Task: estimate the CHGNet 0.3.0 (machine-learned potential) result for wurtzite CdTe [P63mc].
Answer: lowest optical-branch frequency at the BZ center (negative for an imaginary mode) 15.86 cm^-1